{"formula": "HgSbP", "sg": "P3m1", "xc": "r2SCAN, from the optical spectrum", "plasma frequency of the conduction electrons [eV]": 5.22}
{"formula": "Sc₂Ti₂N₃", "sg": "R3̄m", "case": "(101̄7) slab", "xc": "r2SCAN meta-GGA", "specific surface energy [J/m²]": 1.51}
{"formula": "ZrPd₃In₂", "sg": "P3̄m1", "xc": "Meep, on r2SCAN", "248 nm extinction ratio as a wire-grid polarizer [dB]": 29.5, "optical transmission through the wire-grid polarizer (WGP) at 248 nm [%]": 46}
{"formula": "half-Heusler LiAlSi", "xc": "Boltzmann equation in the hybrid HSE06", "coherence fraction κ_C/κ_L at 300 K (HSE06, BTE) [%]": 0.72, "max/min LTC anisotropy at 300 K (DFT-HSE06 + BTE)": 1.00, "HSE06-BTE phonon thermal conductivity at 300 K, minimised over all directions [W/m-K]": 19.84, "mean fractional phonon linewidth ⟨Γ/ω⟩ at T = 300 K from HSE06 [%]": 0.8, "direction-averaged lattice thermal conductivity κ_lat at 300 K from the HSE06 phonon BTE [W/m-K]": 19.84}